ZrSrO2S (P4mm, tetragonal)
functional: WC
hole mass (harmonic mean over directions): 1.001 m_e

Cd3MgS4 (P-43m, cubic)
functional: DFT-HSE06
calculated smallest direct gap: 2.645 eV

HfRu2Si (P4/mmm, tetragonal)
functional: DFT-PBEsol
bulk modulus: 246 GPa

ZnPtLa (P6_3/mmc, hexagonal)
functional: SevenNet-l3i5 (machine-learned potential)
remark: doubtful: it relaxed to a cell whose proportions differ from the given one's by over 8%
shear modulus (Hill average): 12.03 GPa
Young's modulus (Hill average): 34.49 GPa
elastic constant C11: 139.4 GPa
elastic constant C12: 127.7 GPa
elastic constant C13: 61.97 GPa
elastic constant C33: 79.91 GPa